DFT results

crystal & space group & case & functional & remark & smallest-magnitude principal value of the ¹⁷⁷Hf hyperfine tensor [MHz] & ¹⁷⁷Hf A-tensor eigenvalue of intermediate magnitude [MHz] & ¹⁷⁷Hf principal hyperfine coupling constant (largest in magnitude) [MHz] \\
\hline
monoclinic HfO2 & P21/c & S on O's site next to a vacancy of O, charge -1, spin 1/2, on the O site with 3 Hf at a mean 2.08 Å and the O site with 3 Hf at a mean 2.08 Å, about C1 symmetry, nucleus: Hf with 7 O at 2.05 to 2.24 Å, 3.49 Å from the atom with the most spin & HSE06 & hardly checked against measurements for such a metal; this charge is never the stable one; the orbital term is left out, and may be large; the isotropic part lacks core polarization & 11.6 & 12.5 & 12.7 \\